{"formula": "substitutional fluorine impurity (F_O) in an amorphous oxide of In and Zn in the atomic ratio 1:5", "case": "O site originally coordinated by four Zn atoms at 1.96, 1.99, 2.01 and 2.09 Å", "xc": "HSE06 (relaxed in HSE06)", "remark": "a learned potential made the glass; not checked against measurements; one site in one model; one of its charges may have a lower form; includes a lasting rearrangement of the glass", "transition level below conduction band (+1/-1) [eV]": -1.33}
{"formula": "AlN(10-10) with F on all top-layer Al sites and H on all top-layer N sites, one atom per site", "case": "recoil ejection of Al from the surface, T = 0 K, cell area A = 0.93 nm², E_recoil = 23.61 eV, outward and ⊥ surface, Al bound to 4 substrate N atoms, height −2.45 Å relative to the topmost atom, single trajectory", "xc": "r²SCAN molecular dynamics", "greatest force pulling the Al back [eV/Å]": 6.17, "rise of the Al at the greatest force [Å]": 0.63, "angle of its flight from the normal (as the Al comes clear) [degrees]": 36, "kinetic energy of its lateral motion (as the Al comes clear) [eV]": 1.42, "kinetic energy of the slab (as the Al comes clear) [eV]": 2.97, "largest displacement in the slab (as the Al comes clear) [Å]": 0.61}
{"formula": "indium gallium oxide (amorphous, 1 In per 2 Ga)", "case": "Ga atom (neighbours O at 1.86, 1.92, 2.11 and 2.25 Å; H at 1.53 Å; nearest metal Ga at 2.85 Å; 1.53 Å from the defect) at an O vacancy holding two H (charge 0; as two H on metals; the missing O was bonded to 2 In and 1 Ga; nearest metals Ga at 1.9 Å, Ga at 2.7 Å, In at 2.9 Å, Ga at 3.2 Å and In at 3.3 Å)", "xc": "LAK ΔSCF on r²SCAN geometries", "remark": "not checked against measurements; a learned potential made the glass", "core-level Ga 2p binding-energy shift (relative to its element's mean in the defect-free film) [eV]": 0.06}
{"formula": "isolated Y adatom on clean anatase TiO2(101)", "xc": "r²SCAN+rVV10", "remark": "this method missed its lab check on barriers; a lower site may have been missed; the adatom is metastable, as it's lower once it enters or rearranges the surface; it may sink or react before it hops; the saddle lies beneath the surface", "hopping diffusion barrier in the second easiest direction [eV]": 3.010}
{"formula": "OsAl", "sg": "No. 221", "case": "rhodium diffusing by the vacancy mechanism, on the Os sublattice, in a pair with one Os vacancy", "xc": "PBEsol on r²SCAN geometries", "remark": "not checked against measurements; activation energies built on it missed their lab check", "migration barrier (in all three dimensions) [eV]": 3.10, "top of the highest hop in which the guest moves (above the lowest guest-vacancy pair) [eV]": 2.57}
{"formula": "α-cristobalite SiO2(101) with 4.9 × 10¹⁴ NH2 cm⁻²", "case": "etch step (*O)2SiF2 + HF(g) + NH3(g) → (*O)SiF3 + *OH + NH3(g) (HF breaking the Si-O back bond, with NH3 as the proton's relay; once the site has reacted with 1 HF), in-plane cell area of 1.63 nm²", "xc": "r²SCAN+rVV10", "remark": "the saddle covers only part of the step; the surface is metastable, as it has a lower form", "Si-F distance at the transition state (a bond that the reaction forms) [Å]": 2.27, "N-H distance at the transition state (a bond that the reaction forms) [Å]": 1.34, "O-H distance at the transition state (a bond that the reaction forms) [Å]": 3.43, "F-H distance at the transition state (a bond that the reaction breaks) [Å]": 1.09, "N-H distance at the transition state (a bond that the reaction breaks) [Å]": 1.02, "Si-O distance at the transition state (a bond that the reaction breaks) [Å]": 1.60}
{"formula": "gallium zinc oxide (amorphous, 1 Ga per 2 Zn)", "case": "Ga atom (with a share of the trapped electrons; neighbours O at 1.88, 1.95 and 1.97 Å; nearest metal Zn at 2.40 Å; 5.83 Å from the defect) at interstitial H (charge -1; as a hydroxyl; nearest metals Zn at 2.2 Å, Zn at 2.4 Å, Zn at 2.5 Å, Zn at 2.6 Å and Zn at 2.7 Å)", "xc": "HSE06 ΔSCF on r²SCAN geometries", "remark": "not checked against measurements; a learned potential made the glass; metals trap two of the electrons, and in HSE06 such forms are almost never as stable as charge +1; includes a lasting rearrangement of the glass; without the cell's charged background, about 0.2 eV higher per unit of positive charge", "core-level Ga 2p binding-energy shift (relative to its element's mean in the defect-free film) [eV]": -0.56}
{"formula": "monoclinic ZrO2", "sg": "P21/c", "case": "Ag on Zr's site, net spin 0 μB at charge +1 and 1 μB at charge 0", "xc": "DD-r²SCAN", "remark": "the same atoms are lower as another defect; the spin is unsure; one charge is never the lowest (negative U); one vibration describes it poorly; such values missed their lab check", "effective phonon energy (charge +1, along the +1/0 configuration coordinate) [meV]": 87, "Huang Rhys factor (charge 0, from the geometry of charge +1)": 43, "effective phonon energy (charge 0, along the +1/0 configuration coordinate) [meV]": 30}
{"formula": "Ga-doped polar orthorhombic Hf0.75Zr0.25O2 (Pca2₁) with Ga on 12.5% of cation sites and charge-compensating vacancies on 3.12% of O sites", "case": "fully relaxed, single Hf21Zr7Ga4O62 SQS", "xc": "PBEsol", "remark": "not checked against measurements", "mean optical permittivity": 5.07}
{"formula": "Mo3Al", "sg": "Pm-3n", "case": "Ga migration by the vacancy mechanism, starting from Ga on Mo's site and a vacancy of Mo, whose lowest pair has Ga moved to Al's site", "xc": "RPBE on r²SCAN geometries", "remark": "not checked against measurements; an upper bound; activation energies built on it missed their lab check", "migration barrier (in all three dimensions) [eV]": 3.12, "top of the highest hop in which the guest moves (above the lowest guest-vacancy pair) [eV]": 1.87}
{"formula": "the reaction AlH(dmap)* → Al(dmap)* + H* on Al/Cu-terminated η2-CuAl(001) (axes b < c < a)", "case": "dmap: 1-dimethylamino-2-propoxide", "xc": "rev-vdW-DF2", "remark": "this method puts whole depositions too far uphill", "reaction energy (each species adsorbed separately) [eV]": 0.29}
{"formula": "substitutional Se replacing the dangling-bond N of the Al3 back-bonded site near the Al2O3–Al0.25Ga0.75N(0001) interface", "case": "1.3 Å deep in Al0.25Ga0.75N, interface 2, N-face (000-1) Al0.25Ga0.75N/Al2O3", "xc": "r2SCAN", "remark": "one site in one model; not checked against measurements", "passivation reaction energy (negative if exothermic) exchanging atoms with trigonal Se and N2 molecules (Fermi level at mid-gap of Al0.25Ga0.75N) [eV]": 0.06}
{"formula": "CH2 adsorbed on Ir(111) precovered with 2.9 PF3 per nm²", "case": "1.03 nm² cell", "xc": "rev-vdW-DF2", "remark": "an adsorbed state may be short-lived", "shortest bond from adsorbate C to surface Ir [Å]": 2.07, "C-H bond length within the adsorbate [Å]": 1.10}
{"formula": "V_Si near the SiO2/Si(111) interface", "case": "distance to interface 1: 1.9 Å, within Si, site coordination: 4 Si, Fermi level: Si VBM, reference phase: Si", "xc": "r2SCAN", "remark": "one site in one model; not checked against measurements", "formation energy (charge +1) [eV]": 3.18}
{"formula": "unmodified TiC (100) surface", "case": "ordered monolayer of the thiol C18H38S (R-SH → RS* + ½ H2, R = octadecyl), 3.57 × 10¹⁴ molecules/cm², 1 per cell", "xc": "rev-vdW-DF2", "remark": "not checked against measurements", "reaction energy per molecule (from the uncoated surface and the gas, negative if favourable) [eV]": -2.41, "reaction energy per area (from the uncoated surface and the gas, negative if favourable) [eV/nm²]": -8.6, "work function of the uncoated surface [eV]": 4.75}
{"formula": "(La, V)-codoped t-ZrO2 (P42/nmc) with dopants on 9.38% and 9.38% of cation sites, respectively", "case": "fully relaxed, single Zr26La3V3O64 SQS", "xc": "LDA", "remark": "not checked against measurements; the tetragonal cell is distorted, and is tetragonal only on average", "shortest edge of the pseudocubic cell [Å]": 5.082, "middle edge of the pseudocubic cell [Å]": 5.114, "longest edge of the pseudocubic cell [Å]": 5.149}